- Cd4Hg2SSe5 in P3m1, I substituting for Se (site 2 of 5), 1 in 15: PET-OMat-S (machine-learned potential) substitution energy 0.31 eV
- In₂AlGaP₃As in Amm2, neutral aluminum-on-indium antisite (Al_In), 32 atoms per supercell: DFT-PBEsol calculated width of the largest electronic gap close to E_F 0.771 eV, calculated HOMO-LUMO gap 0.771 eV